Computed values

- the reaction cyclo[C(CHCH2)CHCHCHCH]* → cyclo[C(CHCH)CHCHCHCH]* + H* on Ru(10-11): rev-vdW-DF2 (remark: not checked against measurements) reaction energy (each species adsorbed separately) -0.28 eV